DFT results

InGaZnO4 (amorphous), O atom (neighbours Zn at 1.95 Å (which has 4 O), Zn at 2.04 Å (4 O), In at 2.13 Å (5 O), In at 2.38 Å (6 O); 2.61 Å from the defect) at interstitial H (charge 0; as H on metal; nearest metals Zn at 1.7 Å, In at 1.9 Å, Ga at 2.8 Å, Zn at 2.8 Å and In at 2.9 Å) by HSE06 on r²SCAN geometries (remark: a learned potential made the glass; the structure isn't a minimum in HSE06; this form is never the stable one in HSE06) -> s-projected atomic spin population (PAW sphere) 0.002 electrons, p contribution to the atom's net spin in its projector augmented-wave (PAW) sphere 0.063 electrons